Task: estimate the r2SCAN result for trigonal ordered Ga$_{0.75}$Al$_{0.25}$As$_{0.25}$Sb$_{0.75}$ [P3m1, No. 156] (uniaxial strain ε = -2% along [11$\bar{2}$0]).
Answer: lattice parameter a 4.252 angstrom, length of lattice vector c 14.07 angstrom, crystal density 5.166 g/cm^3, mean NN distance 2.570 angstrom, minimum distance from As to its nearest neighbors 2.471 angstrom and maximum distance from As to its first-shell neighbors 2.572 angstrom

Task: estimate the r2SCAN result for tetragonal TiTaV$_2$Ge$_2$ [P4mm, No. 99].
Answer: E$_f$ -0.55 eV atom⁻¹